{"formula": "TaBr5 adsorbed on the Si-terminated TaSi2(10-12) surface pre-covered by 6.5 I nm⁻²", "case": "lateral cell area: 1.53 nm²", "xc": "rev-vdW-DF2", "remark": "this method missed its lab check on clean surfaces; the surface itself rearranges; an adsorbed state may be short-lived; the search may have missed a lower arrangement of the layer; the clean surface was searched harder than the layer; it binds differently on the clean surface", "change in E_ads with respect to the pristine surface (positive = less strongly bound) [eV]": 1.55}
{"formula": "cyclo[C(CHCH3)CHCHCHCH] adsorbed on Ru/Si-terminated CsCl-type RuSi(110) precovered with 12.3 Si per nm²", "case": "lateral cell area: 0.97 nm²", "xc": "optB88-vdW//rev-vdW-DF2", "remark": "the same calculation in rev-vdW-DF2 missed its lab check on clean surfaces; the clean surface was searched harder than the layer", "change in E_ads with respect to the pristine surface (positive = less strongly bound) [eV]": 0.00}